Calculated properties

Within r²SCAN, a Ga atom (neighbours O at 1.85, 1.93, 1.93, 1.96 and 2.09 Å; nearest metal Zn at 3.04 Å; 2.68 Å from the defect) at interstitial H (charge +1; as a hydroxyl; nearest metals In at 2.5 Å, Ga at 2.6 Å, Ga at 2.7 Å, Zn at 2.7 Å and In at 3.0 Å) in glassy InGaZnO4 (remark: such values missed their lab check; a learned potential made the glass) is found to have a quadrupole interaction constant C_Q of the ⁷¹Ga nucleus of 17.2 MHz and an asymmetry parameter η of the electric field gradient tensor of 0.36.